First-principles data

tetragonal indium gallium aluminum arsenide (In$_{2}$Ga$_{2}$AlAs$_{5}$) [I$\bar{4}$m2], Zn$_{In}$, site fraction 1/6 by PET-MAD-S 1.6 (machine-learned potential) -> energy of substitution 0.3 eV
trigonal intermetallic SrAg$_{4}$Zn [P3m1], Ca$_{Sr}$, site fraction 1/9 by r2SCAN -> energy of substitution 0.1 eV
Ba8Sr6Ir [R-3], La substituting for Ba (12-fold site), 1 in 16 by optB88-vdW (remark: doubtful: it includes the strain energy of another functional's geometry) -> energy of substitution 0.3 eV
trigonal intermetallic Ba$_{3}$SrMg$_{8}$ [P3m1], K$_{Ba}$ (next to 3 Ba, 12 Mg and 1 Sr), site fraction 1/9 by PBEsol -> energy of substitution 0.7 eV
tetragonal intermetallic Mn$_{2}$CoAl$_{3}$ [P4/mmm], Ge$_{Al}$ (12-fold site), site fraction 1/12 by PBEsol -> energy of substitution 0.3 eV
tetragonal strontium copper silicide (SrCu$_{2}$Si$_{2}$) [I4/mmm], Ag$_{Cu}$, site fraction 1/10 by r2SCAN -> energy of substitution 0.3 eV
tetragonal vanadium nitride (VN) [I4$_{1}$md], Ni$_{V}$, site fraction 1/18 by r2SCAN -> energy of substitution 4.4 eV
trigonal B$_{3}$P$_{2}$Sb [P3m1], Si$_{P}$ (site 4 of 4), site fraction 1/16 by SevenNet-l3i5 (machine-learned potential) -> energy of substitution 0.9 eV
chalcopyrite As$_{2}$SiZn [I$\bar{4}$2d], Be$_{Si}$, site fraction 1/8 by PBEsol -> energy of substitution 0.9 eV
antifluorite Mg$_{2}$Si, Sb$_{Si}$, site fraction 1/16 by PBEsol (remark: doubtful) -> energy of substitution -0.5 eV
rhombohedral Cl$_{6}$KNa$_{2}$Sb [R3], Cd$_{Na}$ (site 1 of 2), site fraction 1/8 by r2SCAN (remark: doubtful: it includes the strain energy of another functional's geometry) -> energy of substitution 3.6 eV
orthorhombic As$_{2}$Ga$_{3}$In$_{3}$Sb$_{4}$ [Pmm2], Zn$_{Ga}$ (site 1 of 3), site fraction 1/6 by mBEEF (remark: doubtful: it includes the strain energy of another functional's geometry) -> energy of substitution 0.5 eV
rhombohedral magnesium zinc oxide (MgZn$_{4}$O$_{5}$) [R3m], N$_{O}$ (site 2 of 5), site fraction 1/20 by LDA (remark: doubtful: it includes the strain energy of another functional's geometry) -> energy of substitution 4.3 eV
tetragonal iridium silicide (Ir$_{3}$Si) [I4/mcm], Sc$_{Ir}$ (13-fold site), site fraction 1/24 by r2SCAN -> energy of substitution -1.3 eV
rhombohedral AsSn$_{2}$Te [R3m], Ge$_{As}$, site fraction 1/7 by r²SCAN+SOC (remark: doubtful: it includes the strain energy of another functional's geometry) -> energy of substitution 0.7 eV
Ti3Ge [Pm-3n], Zn substituting for Ge, 1 in 8 by PET-OMAD-S (machine-learned potential) -> energy of substitution 1.4 eV